First-principles data

## BaSrW2O8 [I-4m2]
N12 results
calculated bandgap energy: 4.65 eV

## LaLuAg2Cu2Zn6 [Imm2, no. 44], ε_biax = -1.6% in the (010) plane
HSE06 hybrid DFT results
DOS within ~0.4 eV of EF: 0.376 states/eV per atom
strain energy: 4.666 meV per atom
average in-plane stress (tensile positive): -2.723 GPa

## Cu2ZnSiSeSTe2 [Cm, no. 8]
HISS results
calculated direct band gap: 1.401 eV

## Ba2ZnO3 [Immm, no. 71]
r2SCAN meta-GGA results
calculated direct band gap: 1.235 eV